First-principles data

At the evGW@r2SCAN level, Cd4ZnBeS6 (#8) shows a calculated direct band gap of 3.219 eV.
At the DFT (PBEsol) level, Al6N3PAs2 (#157) shows a density of electronic states g(E) within roughly 0.4 eV on either side of the Fermi level of 0.092 states/eV per atom, an isotropic shear modulus μ (Hill approximation) of 47.81 GPa, a modulus of elasticity (Hill average) of 125.0 GPa, an elastic constant C11 of 164.4 GPa, an elastic constant C12 of 79.94 GPa and an elastic constant C13 of 64.95 GPa.
At the r2SCAN+rVV10 level, SnRhMnTi (#216) shows an average volume per atom of 14.6 Å^3/atom.
According to r2SCAN+rVV10, CdAgCsO2 (#12) (at the lattice parameters of CsNaCdO2) has a calculated direct band gap of 0.473 eV.
According to PET-MAD-S 1.6 (machine-learned potential), CaAuAs (P-6m2) (+4.5% uniaxial strain along [1-100]) has a frequency of the lowest Γ-point optical mode (negative values denote imaginary frequencies) of 51.86 cm-1.
At the BLYP level, Ge3Pb3C2 (Cm) (remark: doubtful: it relaxed to a cell whose proportions differ from the given one's by over 8%) shows a heat of formation of 0.69 eV per atom.
At the r2SCAN+D3(BJ) level, cubic YOH (#216) shows a static k value of 14.4.
According to DFT (r2SCAN), Sn3Ge8Pb (P3m1) (-0.75% biaxial strain in the (11-20) plane) has an average volume per atom of 27.0 Å^3/atom.
According to rVV10, Sn2Sb2Te5 (#164) has a bulk modulus of 37 GPa.
According to DFT (PBEsol), HgBaAsH (#129) ((001)-plane biaxial strain: -1%) has an a-axis length of 4.484 Å, a unit cell dimension c of 8.595 Å, a calculated density of 7.952 g/cm³, an average nearest-neighbor distance ⟨d_NN⟩ of 2.712 Å, a minimum distance from H to its nearest neighbors of 2.612 Å and a longest H–neighbour distance in the first coordination sphere of 2.612 Å.
According to DFT (PBEsol), α-ThSi2-type LaGe2 (I41/amd) has a ρ(300 K) of 36.2 uOhm cm. Experimentally, LaGe2 (phase not stated) has a resistivity of 87 μΩ cm (298 K).
At the DFT (PBEsol) level, PdCa2O4 (#65) shows an average volume per atom of 14.1 Å^3/atom.